DFT results

crystal, space group, functional, binding energy of the lowest zero-momentum exciton [eV], optical gap (lowest bright exciton) [eV], RI at 589 nm (incl. excitons)
MgB2SiO6, "R-3, #148", HSE06+BSE, 1.168, 7.096, 1.822